Fe2 Mn1 Ni2 Pt1(110) slab in P4mm, 3.7 Å thick
functional: PBEsol
remark: not the ground state
surface energy γ: 2.36 J/m^2

Al3 Ir2 Pd1 Zr3(10-10) slab in P-62m, 18.5 Å thick
functional: r2SCAN
density of electronic states g(E) within roughly 0.2 eV on either side of the Fermi level: 0.556 states/eV per atom